DFT-PBEsol gives Ca2Eu2As2O (space group Cmm2) (2 + 2 superlattice) a density of 5.609 g/cm³, a mean distance to the nearest neighbour of 2.586 Å, a lattice constant a of 6.464 Å, a lattice constant b of 15.49 Å, a lattice constant c of 6.502 Å and a mean distance from Eu to its nearest neighbour of 2.504 Å.